Computed values

Formula & Symmetry & System & Functional & Remark & Formation energy [eV] \\
\hline
Hf₃As₂S₃ & P6̄2m & neutral arsenic-on-sulfur antisite defect (As(S)), 24-atom cell, from the pure elements & PBEsol & - & 2.02 \\
ordered Hf₀.₂₅Zr₀.₇₅SiS & I4mm & neutral vacant zirconium site (Va(Zr)) (site 2 of 2), 24-atom cell, from the pure elements & PBE & doubtful: it includes the strain energy of another functional's geometry & 4.71 \\
LiPd₂Sb & Fm3̄m & neutral lithium-on-palladium antisite defect (Li(Pd)), 32-atom cell, from the pure elements & PBE & - & -0.12 \\
Sn₄Si₄C₅Ge₃ & Pm & neutral vacant tin site (Va(Sn)) (site 1 of 4), 32-atom cell, from the pure elements & LDA & doubtful: it includes the strain energy of another functional's geometry & 2.84 \\
ordered Sn₀.₂₅Si₀.₂₅Ge₀.₅ & P4̄m2 & neutral silicon-on-germanium antisite defect (Si(Ge)), 32-atom cell, from the pure elements & MACE-MPA-0 (machine-learned potential) & - & 0.04 \\
CaHfIrZn & F4̄3m & neutral calcium-on-zinc antisite defect (Ca(Zn)), 32-atom cell, from the pure elements & PBE & doubtful: it includes the strain energy of another functional's geometry & 2.02 \\
ZrTa₄C₅ & R3̄m & neutral vacant carbon site (Va(C)) (site 2 of 3), 40-atom cell, from the pure elements & r2SCAN & - & 1.38 \\
YLuF6 & P2/m & neutral Y vacancy, 32-atom cell, from the pure elements & PBE & doubtful: it includes the strain energy of another functional's geometry & 18.92 \\
SnSSe & P3m1 & neutral selenium-on-tin antisite defect (Se(Sn)) (site 1 of 2), 24-atom cell, from the pure elements & PBE+D3(BJ) & - & 1.83 \\
ordered W₀.₅Mo₀.₅Te₂ & P6̄m2 & neutral hydrogen interstitial defect (Hᵢ), 24-atom cell, from the pure elements & r2SCAN+rVV10 & doubtful: it includes the strain energy of another functional's geometry & 0.70 \\
zinc-blende aluminum monophosphide & F4̄3m & neutral aluminum-on-phosphorus antisite defect (Al(P)), 32-atom cell, P-rich & PET-OMat-S (machine-learned potential) & - & 5.38 \\
germanium-III & - & neutral fluorine interstitial defect (Fᵢ), 24-atom cell, from the pure elements & LDA & doubtful: it includes the strain energy of another functional's geometry & -2.60 \\
tantalum(IV) carbide & P6₃mc & neutral vacant carbon site (Va(C)) (site 2 of 2), 32-atom cell, Ta-rich & r2SCAN+rVV10 & doubtful: it includes the strain energy of another functional's geometry & 1.29 \\
L12 MnZn₃ & Pm3̄m & neutral hydrogen interstitial defect (Hᵢ), 32-atom cell, Mn-rich & PBE & not the ground state & 0.45 \\
A15 Nb₃Ir & - & neutral vacant iridium site (Va(Ir)), 32-atom cell, Nb-rich & PET-OMAD-S (machine-learned potential) & - & 2.85 \\
Li₂ZrTeO₆ & R3 & neutral vacant zirconium site (Va(Zr)), 40-atom cell, from the pure elements & RPBE & doubtful: it includes the strain energy of another functional's geometry & 15.12 \\